First-principles data

- MnCoB3 [Cmcm], (131) surface: r2SCAN (remark: on (131), nearest to Co) dissociative adsorption barrier of gas-phase H2 (r2SCAN) 0 eV
- Hg3In2Se6 [R3], (10-11) surface: r2SCAN+rVV10 surface energy γ 0.46 J/m^2
- Li5Ni2Fe5O12 [Cm]: r2SCAN+U E_f -1.82 eV per atom
- wurtzite InN [P63mc]: r2SCAN+rVV10 mass per unit volume 6.92 g/cc, ΔE vs. competing phases -128 meV per atom, E_coh per atom 3.87 eV per atom [observed: density 6810 kg/m³ (wurtzite, 300 K), cohesive energy 3.86 eV per atom (heats of formation)]